[ωB97M-V//ωB97X-D3(BJ)] reaction SiCl2(NCO)(g) → SiCl(NCO)(g) + Cl(g) (remark: not checked against measurements): bond dissociation energy at 0 K = 2.75 eV
[r²SCAN+rVV10//rev-vdW-DF2] the reaction cyclo[CCH(O)CH2CH2CHCHCH2CH2]* → cyclo[CCH(O)CH2CH2CCHCH2CH2]* + H* on Ir(111) (remark: the same calculation in rev-vdW-DF2 missed its lab check): activation barrier from the adsorbed reactant = 0.03 eV